Computed values

At the r2SCAN meta-GGA level, the neutral Vac_{O} defect (site 2 of 6) in CaMn2Si4O12 [C2] (38-site supercell) shows an average outward breathing displacement of the defect's nearest neighbours of -0.217 Å and a largest displacement of a host atom of 0.301 Å. At the DFT (PBEsol) level, the neutral Vac_{N} defect (site 2 of 8) in ordered Si0.5Ge2.5N4 [Cc] (28-site supercell) shows an average outward breathing displacement of the defect's nearest neighbours of -0.050 Å and a largest displacement of a host atom of 0.214 Å. At the DFT-LDA level, the neutral Cl_{I} defect in cesium dichloroiodide [R-3m] (32-site supercell) shows an average outward breathing displacement of the defect's nearest neighbours of -0.247 Å and a largest displacement of a host atom of 0.247 Å. At the DFT (PBE) level, a neutral S-on-Te antisite in Ce2S2Te [P-3m1] (30-atom cell) shows an average outward breathing displacement of the defect's nearest neighbours of -0.124 Å and a largest displacement of a host atom of 0.126 Å. At the DFT (PBE) level, the neutral Vac_{Ni} defect in NiAu [R-3m] (32-site supercell) shows an average outward breathing displacement of the defect's nearest neighbours of 0.032 Å and a largest displacement of a host atom of 0.162 Å. According to PBE+D3(BJ), a neutral S-on-W antisite (site 2 of 4) in W4S3Se5 [Pm] (24-atom cell) has an average outward breathing displacement of the defect's nearest neighbours of 0.027 Å and a largest displacement of a host atom of 0.076 Å. According to DFT (PBE), the neutral Vac_{Si} defect in willemite-II silicon nitride (28-site supercell) has an average outward breathing displacement of the defect's nearest neighbours of 0.128 Å and a largest displacement of a host atom of 0.159 Å. According to PBE+D3(BJ), the neutral Vac_{Mo} defect (site 3 of 4) in ordered MoS1.75Se0.25 [P3m1] (48-site supercell) has an average outward breathing displacement of the defect's nearest neighbours of -0.066 Å and a largest displacement of a host atom of 0.108 Å. According to DFT (PBE), a neutral Sb vacancy (site 2 of 4) in In2Al3AsSb4 [Cm] (30-atom cell) has an average outward breathing displacement of the defect's nearest neighbours of -0.504 Å and a largest displacement of a host atom of 1.657 Å. According to r2SCAN meta-GGA, a neutral Mg vacancy (site 2 of 2) in Mg2TiSiO6 [R3] (40-atom cell) has an average outward breathing displacement of the defect's nearest neighbours of 0.096 Å and a largest displacement of a host atom of 0.154 Å. According to DFT (PBE), the neutral Vac_{C} defect in TaNbCN [R3m] (28-site supercell) has an average outward breathing displacement of the defect's nearest neighbours of -0.031 Å and a largest displacement of a host atom of 0.062 Å. According to DFT (PBE), neutral antisite vanadium on the Fe sublattice in V2FePd [P4/mmm] (32-site supercell) has an average outward breathing displacement of the defect's nearest neighbours of 0.044 Å and a largest displacement of a host atom of 0.136 Å.